orthorhombic Sc$_5$SbBi$_4$ (space group Immm); r2SCAN; lattice constant a 4.229 Å; lattice constant b 5.984 Å; lattice constant c 21.18 Å; density 7.327 g/cm³; mean distance to the nearest neighbour 2.980 Å
tetragonal Pb$_2$AlTaO$_6$ (space group P4/mmm); MACE-MPA-0 (machine-learned potential); elastic constant C44 105.3 GPa; Poisson's ratio (Hill average) 0.262; longitudinal speed of sound in a polycrystal 5.633 km/s; transverse speed of sound in a polycrystal 3.199 km/s; elastic Debye temperature 453.8 K
monoclinic Sc$_6$As$_2$PSe$_3$ (space group C2/m); LDA; volume 18.9 Å³ per atom
orthorhombic Y$_2$Ag$_2$ZnHgGa$_4$ (space group C222); PBEsol; formation energy -0.44 eV per atom
tetragonal PbTiO$_3$ (space group P4mm), ε_[100] = +1%, uniaxial; DD-r2SCANH; theoretical smallest direct gap 4.369 eV
AlB2-type ZrB$_2$, ε_[1$\bar{1}$00] = -1.6%, uniaxial; r2SCAN; density of states within about 0.2 eV of the Fermi level 0.093 states/eV per atom; energy relative to the unstrained cell 4.613 meV/atom; uniaxial stress, positive in tension -9.146 GPa
Mg2Cd3S5 (space group R-3m), +2% biaxial strain in the (10-10) plane, other dimensions held; PET-OMAD-S+D3(BJ) (machine-learned potential); energy relative to the unstrained cell 8.636 meV/atom; mean in-plane stress, positive in tension 3.638 GPa
Br2ICl (space group C2/m); rVV10; volume 32.5 Å³ per atom
tetragonal Au$_4$Si (space group I$\bar{4}$2m), ε_[110] = -3%, uniaxial; HSE06; lowest optical phonon at the zone centre (negative if imaginary) 29.68 cm⁻¹
Mo₄TeSSe₆ (space group Cm); r2SCAN+rVV10; mean electron effective mass 0.75 electron masses
tetragonal Ni$_5$Cd (space group P4/mmm); PBEsol; bulk modulus 186 GPa
tetragonal InAlSb$_2$ (space group P$\bar{4}$m2), +0.8% (001) biaxial strain; PBEsol; lowest optical phonon at the zone centre (negative if imaginary) 38.49 cm⁻¹
t-HfO$_2$; r2SCAN (remark: without LO-TO splitting); highest zone-center phonon frequency 676 cm⁻¹ [observed: HfO2 (monoclinic, P21/c): highest zone-centre phonon 774 cm⁻¹ (highest Raman-active mode, Raman spectroscopy)]
Ti2VC2N (space group C2/m); HSE03; volume 9.3 Å³ per atom
orthorhombic B19 TiNi; PBEsol (remark: doubtful: it relaxed to a cell whose proportions differ from the given one's by over 8%); density of states within about 0.2 eV of the Fermi level 1.067 states/eV per atom; mean Fermi velocity 2.824 10⁵ m/s
orthorhombic Mo$_4$Ir$_3$Pt (space group Cmm2); PET-OMat-S (machine-learned potential); formation energy -0.35 eV per atom